{"compound": "ZrSSe", "space_group": "C2/m, No. 12", "method": "DFT (LDA)", "directionally averaged hole effective mass (harmonic mean) [m0]": 0.293}
{"compound": "Ba2TiPbO6", "space_group": "Amm2, No. 38", "method": "r2SCAN+rVV10", "remark": "doubtful", "directionally averaged hole effective mass (harmonic mean) [m0]": 0.582}
{"compound": "RbKBrI", "space_group": "P4/mmm, No. 123", "method": "DFT-r2SCAN", "directionally averaged hole effective mass (harmonic mean) [m0]": 1.381}
{"compound": "PHF2", "space_group": "P212121, No. 19", "method": "vdW-DF-cx", "directionally averaged hole effective mass (harmonic mean) [m0]": 1.046}